DFT results

Within r2SCAN+rVV10, the reaction Si-CH3 + HCl → Si-Cl + CH4 of one molecule with one Si-CH3 bond in OSG network (SiCOH) of composition Si30C10O55H30 with a third as many CH3 groups as silicon atoms (at one 1.84 Å bond picked for a low product, with the attacked Si bonded to 3 O and 1 C, and the leaving C to 3 H and 1 Si at angles of 111°, 111° and 111° to the bond) (remark: barely checked against measurements; the glass is a bond-switching model; probably about 0.2 eV too low, to judge by coupled cluster on molecules) is found to have a transition-state energy relative to the gas-phase molecule and pristine glass of 1.79 eV and an Ea (from the molecule's lowest state next to the bond) of 2.19 eV.
the product complex of the gas-phase abstraction Rh(acac)(cod) + OH → Rh(cyclo[CH2CH2CHCHCH2CHCHCH])(acac) + H2O (doublet; acac: acetylacetonate, cod: 1,5-cyclooctadiene) was studied in PW6B95-D3(BJ)//ωB97X-D3(BJ) (remark: not checked against measurements), where its H_rel (298 K, separated reactants as zero) equals -141.5 kJ/mol.
Within rev-vdW-DF2//r2SCAN+rVV10, the reaction Ru(tmm)(CO)3 → Ru(tmm)(CO)2* + CO* (Ru(tmm)(CO)3 = tricarbonyl(trimethylenemethane)ruthenium) at a full inhibitor layer of bis(dimethylamino)dimethylsilane (bound by SiMe2(NMe2)2 → SiC6H17N2* + ½ H2; 1.9 per nm²), less one molecule per cell, on clean Ru(0001) (1.57 nm² cell) (remark: not checked against measurements) is found to have a final-state energy with products adsorbed, relative to reactants at infinite separation of -2.90 eV.
Within LAK on r2SCAN geometries, an O atom (bonded to 1 In and 3 Zn; 3.15 Å from the defect) at an O vacancy holding two H (charge 0; as two H on metals; the missing O was bonded to 1 In and 3 Zn; nearest metals Zn at 2.1 Å, Zn at 2.1 Å, Zn at 2.3 Å, In at 2.3 Å and Zn at 3.2 Å) in amorphous oxide of In and Zn in the atomic ratio 1:3 (remark: such values missed their lab check; a learned potential made the glass) is found to have a C_Q (e²qQ/h) of ¹⁷O of 1.87 MHz.
Within r2SCAN + dilute-defect thermodynamics with r2SCAN vibrations, the Cu self-interstitial (Cu_i) in AlCu (C2/m, no. 12) (in an open site, not as a dumbbell, lowest such form found, cell with β = 125°) (remark: not checked against measurements) is found to have a lg cd at thermal equilibrium, 400 °C, stoichiometric material, cd per lattice site of -3.8, a log10 of the equilibrium defect concentration per lattice site at 400 °C with 0.2 at.% excess Al of -4.3 and a log10 of the equilibrium defect concentration per lattice site at 400 °C with 0.2 at.% excess Cu of -3.2.
Within rev-vdW-DF2//r2SCAN+rVV10, the removal of one surface atom as H2O(g) on initially bare monoclinic HfO2(-111), after adsorbing 1.5 HCl per nm² (1.31 nm² cell) (remark: not checked against measurements; an upper bound) is found to have a ΔE_rem (minimum over sites found, any ligands supplied by the surface) of 2.48 eV.
(CH3)3CNH2 adsorbate on TaSi2(10-12), Si-terminated was studied in detailed balance with unit sticking on rev-vdW-DF2 (remark: this method missed its lab check on binding energies), where its log₁₀ of the desorption rate coefficient in s⁻¹ at 200 °C equals 5.9, its log₁₀ of the desorption rate coefficient in s⁻¹ at 300 °C equals 7.8 and its log₁₀ of the desorption rate coefficient in s⁻¹ at 400 °C equals 9.2.
An O atom (in C2H6InO3; bonded to C, O and In) of the adsorbed product of the step O-InMe2* + O3 → O-InMe(OOOMe)* (earlier: InMe3 binds at O-H and loses Me as CH4) on OH-terminated α-cristobalite SiO2(101) bearing 4.9 single Si–OH groups per square nanometer (coverage 0.61 per nm²) was studied in PBEsol ΔSCF on r2SCAN+rVV10 geometries (remark: not checked against measurements; the product may have lower forms), where its O 1s core-electron binding energy shift (ΔCEBE) relative to O bound to O in an isolated O3 molecule equals -2.23 eV.
Bi on Si's site next to N on Si's site in diamond cubic Si (Fd-3m) (charge 0, atom: Bi with 3 Si at 2.63 Å and 1 N at 2.97 Å, part of the defect) was studied in HSE06 ΔSCF on r2SCAN geometries (remark: such values missed their lab check, which had only other elements; one k-point can split like atoms by about 0.3 eV; the frozen core may make Bi's shifts too large), where its Bi 4f core-level shift with respect to Bi_Si in the +1 charge state equals -1.02 eV.
Within PBEsol ΔSCF on r2SCAN+rVV10 geometries, a C atom (bonded to 3 H and N; one of 6 alike) of intact adsorbed ZrCp(NMe2)3 on NH2/NH-terminated a-Si3N4 (4.3 NH2 nm⁻², 4.3 NH nm⁻²) (coverage 0.86 per nm²) (remark: not checked against measurements; one small patch, and a learned potential made the glass; the surface is metastable, as it has a lower form; partly dissociated, with a bond stretched by over 18%; a bond of the surface opens) is found to have a shift in C 1s binding energy from that of C bonded to 3 H and N in tris(dimethylamido)cyclopentadienylzirconium vapour of -0.76 eV.
Within a collision-limit estimate on ωB97M-V//PBE0-D3(BJ), the gas-phase reaction SnMe3(dmae) → SnMe3 + dmae (dmae: 2-dimethylaminoethoxo) (remark: not checked against measurements) is found to have a log₁₀ of the upper-bound high-pressure-limit rate coefficient in s⁻¹ at 200 °C of -18.7, a log₁₀ of the upper-bound high-pressure-limit rate coefficient in s⁻¹ at 300 °C of -11.9 and a log₁₀ of the upper-bound high-pressure-limit rate coefficient in s⁻¹ at 400 °C of -7.2.
Within CCSD(T)//ωB97X-D3(BJ), the gas-phase dissociative electron attachment e⁻ + Ti(OiPr) → Ti⁻ + OiPr (remark: not checked against measurements; a ground state's spin is unsure) is found to have a 0 K thermochemical threshold energy of 4.10 eV.